Calculated properties

PBE+D3 run on Hg2ZnTe3 in Imm2, (0 1 0) surface plane, 13.8 Å film finished: E_vac − E_CBM = 4.0 eV
PET-OMAD-S (machine-learned potential) run on Ru4Cu3Ag in R-3m finished: second-order elastic constant C44 = 80.90 GPa, frequency of the highest optical mode at Γ in the computed cell = 269.8 cm-1, excess enthalpy over a mechanical mixture of R-3m RuCu and R-3m RuAg = 24.02 meV atom⁻¹, Poisson's ratio (Voigt–Reuss–Hill average) = 0.349, longitudinal sound speed in the polycrystalline material = 5.453 km/s, shear sound speed (polycrystalline) = 2.624 km/s
r²SCAN0 run on ZnMn2O4 in I41/amd, neutral Zn vacancy, 28-atom cell (remark: not the ground state) finished: net magnetic moment of the simulation cell (spin only) = 26 μ_B, largest local magnetic moment (spin contribution) = 3.817 μ_B
HSE06@PBE run on In2AlAs3 in I-4m2, (100) surface, 6.4 Å film finished: IP = 5.4 eV
DFT-PBEsol run on Li2CdSnGe2 in R3m, neutral Ge-on-Sn antisite, 24-atom cell, from the pure elements finished: energy of formation = 0.3 eV
DFT-PBEsol run on copper, (0 0 1) surface plane, 14.3 Å film finished: vacuum work function = 4.7 eV; vs expt.: work function = 4.59 eV (fcc, single crystal, (001) face)
DFT (LDA) run on MoAs in P63/mmc, neutral Mo vacancy (site 1 of 2), 32-atom cell finished: N(E) within ~0.4 eV of E_F = 0.518 states/eV per atom
DFT-r2SCAN run on TeSe2 in P43212, neutral Te-on-Se antisite, 24-atom cell, Se-rich (remark: doubtful: it includes the strain energy of another functional's geometry) finished: energy of formation = -0.2 eV
DFT-PBEsol run on In2GaB3N3P3 in P31m (remark: doubtful: it includes the strain energy of another functional's geometry) finished: E_form = -0.3 eV/atom
r²SCAN+rVV10 run on Al2B4P3N3 in C2 (remark: doubtful: it includes the strain energy of another functional's geometry) finished: E_form = -0.3 eV/atom
DFT-PBEsol run on Be2Zn3S4Se in R3m, neutral S monovacancy (site 4 of 4), 40-atom cell, from the pure elements finished: energy of formation = 3.7 eV
PBE+D3(BJ) run on LaAgZnAs2 in P3m1, (11-20) surface, 6.4 Å film finished: IP = 3.8 eV